First-principles data

Crystal & Space group & Method & Electron-phonon coupling constant λ \\
\hline
Y2Rh3Si & No. 166 & linear response in PBEsol & 0.44 \\
ThNb2Si2C & No. 123 & linear response in PBEsol & 0.45 \\
Ti2CS MAX phase & - & linear response in PBEsol & 0.11 \\
BaSrPt & No. 160 & linear response in PBEsol & 0.14 \\
SrBeGe & No. 194 & linear response in PBEsol & 0.26 \\
rock-salt hafnium mononitride & No. 225 & linear response in PBEsol & 0.71 \\
TbSc4S5 & No. 166 & linear response in r2SCAN & 0.44 \\
D019 yttrium trialuminide & - & linear response in r2SCAN & 0.27 \\
SrAu4Tl & No. 216 & linear response in PBEsol & 1.02 \\
Lu2ZrSb2 & No. 129 & linear response in PBEsol & 0.28 \\
Heusler Cu2ZrAl & Fm-3m & linear response in PBEsol & 0.38 \\
SrIr2Si2 & I4/mmm & linear response in PBEsol & 0.22 \\
Mg2Ir3Ge & P-3m1 & linear response in PBEsol & 0.11 \\
CrSi2-type tantalum digermanide & - & linear response in PBEsol & 0.54 \\
BaPdHg & No. 194 & linear response in PBEsol & 0.34 \\
TiNbC2 & No. 194 & linear response in PBEsol & 0.97 \\
LuHfPb & No. 129 & linear response in PBEsol & 0.29 \\
Zr3Ga & No. 221 & linear response in PBEsol & 0.43 \\
LiCoTaSe4 & No. 160 & linear response in PBEsol & 0.99 \\
Li2AuGe & No. 216 & linear response in PBEsol & 0.48 \\
Sc3BSb & Pm-3m & linear response in PBEsol & 0.23 \\
SrNiN & P42/mmc & linear response in PBEsol & 0.07 \\
CaRuB & P4/nmm & linear response in PBEsol & 0.34 \\
ThCo2B2C & I4/mmm & linear response in PBEsol & 0.23 \\